First-principles data

| compound | symmetry | system | method | remark | result |
|---|---|---|---|---|---|
| cubic SnSrF6 | Fm-3m | - | hybrid DFT (HSE06) | - | volume 21.1 Å³ per atom |
| monoclinic Ga3In2As3Sb2 | Cm | - | r2SCAN+D3(BJ)-ATM | - | formation energy -0.30 eV per atom |
| Fe3GeTe2 | P63/mmc | sheet, 1 layer | HSE06+D3(BJ) | - | magnetic moment 1.34 μB per atom |
| monoclinic NiRu2PtGe4 | Pm | gold replacing ruthenium (Au_Ru) (site 1 of 2), 25% Au | DFT (r2SCAN) | - | lattice constant a 5.479 Å; lattice constant b 3.542 Å; lattice constant c 6.369 Å; mean distance from the doped site to its 6 nearest neighbours 2.666 Å; change in volume per atom 3.751 % |
| HfZr3Sb2As2 | P3m1 | neutral Zr vacancy (site 2 of 3), 32-atom cell, from the pure elements | DFT (r2SCAN) | - | formation energy 2.99 eV |
| Li2MgTiO4 | I-4m2 | (100) surface, 10.1 Å film | rigid-ion Morse (force field) | - | surface energy 1.02 J/m² |
| tetragonal GaBa5Si2 | I4/mcm | neutral native silicon interstitial (Si_i), 32-atom cell, from the pure elements | PET-MAD-S 1.6 (machine-learned potential) | - | formation energy 0.21 eV |
| monoclinic PdGeS2Se | C2/m | phosphorus replacing sulfur (P_S) (2-fold site), 1 in 12 | DFT (r2SCAN) | doubtful: it includes the strain energy of another functional's geometry | substitution energy 1.62 eV |